DFT results

| formula | space group | theory | bulk modulus B [GPa] |
|---|---|---|---|
| NaCr2O4 | Fd-3m | r²SCAN | 153 |
| Zn3TeO4F4 | #13 | r2SCAN+rVV10 | 134 |
| Yb2NiZnSn2 | #26 | r²SCAN | 70 |
| Co7Al22O40 | #5 | r²SCAN | 200 |
| Bi2TeS2 | #160 | r2SCAN+rVV10 | 34 |
| Zr6GeTa2O18 | #15 | r²SCAN | 168 |
| Cs2Ni2Cu4P5 | #139 | GGA-PBEsol | 52 |
| Ga23Sn2As23 | #25 | r²SCAN | 69 |
| La3O4 | #166 | r²SCAN | 123 |
| V4ZnSb2 | I4/mcm | r2SCAN+rVV10 | 91 |
| W3Al5B | #63 | r²SCAN | 189 |
| TiFeRuSi | #216 | r²SCAN | 254 |
| Mn2Si3O(PO4)6 | #148 | r2SCAN+U | 80 |
| Ir6ZnAl5 | #164 | r²SCAN | 250 |
| La13Nd6O28 | #166 | r²SCAN | 126 |
| ZnV2O4(OH)2 | #62 | r2SCAN+U | 104 |